Simulation summary

Formula	Symmetry	Case	Theory	Remark	ΔE_sub [eV]
Al6AsSb5	#5	Sn_Sb center (site 2 of 3), 1 out of 20	r²SCAN	doubtful	1.39
tetragonal AlPt3	#127	Hf_Al center, 1 out of 8	r2SCAN+SOC	doubtful: it includes the strain energy of another functional's geometry	-1.46
Pd5Ti3	#123	Y_Pd center (next to 5 Pd and 5 Ti), 1 out of 20	SOGGA	doubtful: it includes the strain energy of another functional's geometry	1.56
Ga2Mg	#139	In_Mg center, 1 out of 9	HSE06	-	0.38
GaNiCoFe	#119	Ru_Co center, 1 out of 8	PBEsol	-	0.28
BaCaCuAl	R3m	Ni substituting for Al, 1 in 7	PET-OMat-S (machine-learned potential)	-	0.27
Zn2CuPt9	#123	Ga_Zn center, 1 out of 8	PBEsol	-	-0.34
α-W2La2O9	-	Y_W center (6-fold site), 1 out of 4	HSE06	-	4.55
SeS	#19	Te_Se center (site 2 of 2), 1 out of 16	LDA	doubtful: it includes the strain energy of another functional's geometry	0.16
GaAg2BSe4	#82	Al_Ga center, 1 out of 4	r²SCAN	-	-0.75
Sr2KRbI6	#146	Se_I center (site 1 of 2), 1 out of 18	r²SCAN	-	2.18
HgPo	#152	Al_Hg center, 1 out of 12	SCAN	doubtful: it includes the strain energy of another functional's geometry	0.15
Zn5MgSeTe5	#156	Sb_Mg center, 1 out of 4	r2SCAN+D3(BJ)	doubtful: it includes the strain energy of another functional's geometry	4.39
Ta2NbSiC4	P3m1	Ge substituting for C (next to 1 Nb and 3 Ta), 1 in 16	HSE06	doubtful: it includes the strain energy of another functional's geometry	2.56
CuYMgP2	#156	Ag_Mg center, 1 out of 9	HSE06	doubtful	1.90
GaIn5PSb5	#8	Cd_In center (site 1 of 5), 1 out of 15	r²SCAN	-	0.53
LaYAuZn	F-43m	Ag substituting for Au, 1 in 8	r2SCAN+SOC	doubtful: it includes the strain energy of another functional's geometry	1.14
3R-AlAgO2	-	Ga_Al center, 1 out of 7	PBEsol	-	2.96
PtRh3	#221	Fe_Rh center, 1 out of 24	MACE-MPA-0 (machine-learned potential)	-	-0.41
Sn3Rh9Y3Si2	#189	Lu_Y center, 1 out of 6	r²SCAN	-	-0.03
Pd2Ta	#71	Na_Ta center, 1 out of 9	BEEF-vdW	-	1.90
B2 AlPd	-	Sb_Pd center, 1 out of 16	PBEsol	doubtful	3.40
Sn2CdMg3O8	#12	Al_Sn center, 1 out of 4	LDA	doubtful: it includes the strain energy of another functional's geometry	-1.75
zinc-blende MgSe	F-43m	Cr substituting for Mg, 1 in 27	PBEsol	-	3.05
Mg2Sr3	#127	Ba_Sr center (4-fold site), 1 out of 18	PBEsol	-	0.05
W2Ta	#139	vanadium atom occupying a W lattice site, 1 out of 18	r2SCAN+SOC	doubtful: it includes the strain energy of another functional's geometry	0.23
InAu2Hf	#225	Mg_In center, 1 out of 8	rev-vdW-DF2	doubtful: it includes the strain energy of another functional's geometry	-1.00
NiCo2Mo	#119	Fe_Mo center, 1 out of 9	PET-OMat-S (machine-learned potential)	-	0.32
ZrTe	-	Cl_Te center in a sheet, 1 out of 18	LDA	doubtful: it includes the strain energy of another functional's geometry	-0.12
Sn3Zn5Sr2	#35	Ba_Sr center (next to 4 Sn and 12 Zn), 1 out of 6	PET-MAD-S 1.6 (machine-learned potential)	-	-0.08
hexagonal GaTe	#194	Ir_Te center, 1 out of 16	HSE06+D3(BJ)	doubtful: it includes the strain energy of another functional's geometry	3.23
Pb2HgSr4	#166	Lu_Sr center (7-fold site), 1 out of 16	r2SCAN+rVV10	-	1.10